Calculations on Sc3S (Cmcm) with r2SCAN+rVV10 (remark: the magnetic order is undecided) yield a maximum local magnetic moment of 0.19 μB, a volume magnetization μ0M of 0.00 T, a spin polarization ratio at the Fermi energy (absolute value) of 0.00 % and a ferromagnetic stabilization energy relative to the lowest competing magnetic order of -4 meV per magnetic atom.
Calculations on SnHPO3 (stannous phosphite) (P21/c) with r2SCAN+rVV10 yield a G-modulus of 19 GPa and a Young modulus of 44 GPa.
With HSE, we obtain for CsTmCdTe3 (Cmcm) (remark: 4f levels left out) a calculated smallest valence-to-conduction band separation at the same k-point of 2.27 eV. As measured, CsTmCdTe3 (Cmcm) has a band gap of 2.01 eV (orthorhombic).
With r2SCAN+rVV10, we obtain for Sc4SbTe3 (P63/mmc) a ρ of 5.61 g/cm³, an E_compound − E_competing phases of -3 meV per atom, an atomisation energy per atom of 4.72 eV/atom and a total density of states (TDOS) at EF of 0.49 per eV per atom.